DFT results

hexagonal Lu5NiPb3 (P6_3/mcm) was studied in GGA-PBE, where its ΔHf equals -0.48 eV atom⁻¹.
Within PET-OMat-S (machine-learned potential), orthorhombic Co2NiPt (Cmmm) (-1.5% uniaxial strain along [001]) is found to have an energy difference ΔE with respect to the unstrained lattice of 2.710 meV atom⁻¹ and a uniaxial stress (+ tensile, − compressive) of -4.918 GPa.
cubic NbNiSi (F-43m) (-2.25% biaxial strain in the (111) plane, other dimensions held) was studied in SevenNet-0 (machine-learned potential), where its energy difference ΔE with respect to the unstrained lattice equals 17.73 meV atom⁻¹ and its mean in-plane stress σ∥ (positive = tensile) equals -8.774 GPa.
rhombohedral N2SnZn (R3m) (+1% biaxial strain in the (0001) plane) was studied in r²SCAN, where its volume equals 13.8 Å³/atom.